[CCSD(T)//ωB97X-D3(BJ)] abstraction MoO2F2(g) + SiCl3(g) → MoO2F(g) + SiCl3F(g) (remark: the same calculation in ωB97M-V missed its lab check on activation energies; its basis overbinds saddles with such heavy atoms, so the barrier is probably too low): ΔH‡ (298 K, doublet path, vs. separated reactants) = 3.4 kJ mol⁻¹
[PBE0-D3(BJ)//ωB97X-D3(BJ)] gas-phase oxidative addition CuCp + H2O → CuHCp(OH) (remark: the same calculation in ωB97M-V missed its lab check on activation energies): 298 K activation enthalpy for the singlet channel measured from the separated-reactant asymptote = 74.7 kJ mol⁻¹
[CCSD(T)//ωB97X-D3(BJ)] gas-phase reaction WO(OH)2Cl2 + H2O → WO(OH)3Cl + HCl (remark: the same calculation in ωB97M-V missed its lab check on activation energies; the saddle lies below the separated products; its basis overbinds saddles with such heavy atoms, so the barrier is probably too low): 298 K activation enthalpy for the singlet channel measured from the separated-reactant asymptote = 1.8 kJ mol⁻¹
[PW6B95-D3(BJ)//ωB97X-D3(BJ)] gas-phase reaction between OsO4 and GeH4 yielding the addition product OsO2(GeH3O)(OH) (remark: not checked against measurements): 298 K activation enthalpy for the singlet channel measured from the separated-reactant asymptote = 56.4 kJ mol⁻¹
[PBE0-D3(BJ)//ωB97X-D3(BJ)] protolytic ligand exchange Ti(N(CH3)2)4 + H2O2 → Ti(N(CH3)2)3(OOH) + HN(CH3)2 in the gas phase (remark: the same calculation in ωB97M-V missed its lab check on activation energies; part of the path wasn't followed, so the barrier may be higher): 298 K activation enthalpy for the singlet channel measured from the separated-reactant asymptote = -25.5 kJ mol⁻¹
[r²SCAN-D4//ωB97X-D3(BJ)] gas-phase abstraction Ti(N(CH3)2)2Cl2 + OH → Ti(CH3NCH2)(N(CH3)2)Cl2 + H2O (remark: the same calculation in ωB97M-V missed its lab check on activation energies): ΔH‡ (298 K, doublet path, vs. separated reactants) = -124.9 kJ mol⁻¹
[r²SCAN-D4//ωB97X-D3(BJ)] the gas-phase ligand exchange RuOF4 + BCl3 → RuOClF3 + BCl2F (remark: not checked against measurements; part of the path wasn't followed, so the barrier may be higher): 298 K activation enthalpy for the singlet channel measured from the separated-reactant asymptote = 17.4 kJ mol⁻¹
[ωB97M-V//ωB97X-D3(BJ)] the gas-phase reaction Mo(cyclo[CH2CHCHCHCHCHCH])(CO)2 + Si(CH3)(OSiH3)3 → Mo(cyclo[CH2CHCHCHCHCHCH])(Si(OSiH3)3)(CH3)(CO)2, second reactant: a molecular model of a methyl; surface modeled: a low-k organosilicate (remark: not checked against measurements): 298 K activation enthalpy for the singlet channel measured from the separated-reactant asymptote = 11.4 kJ mol⁻¹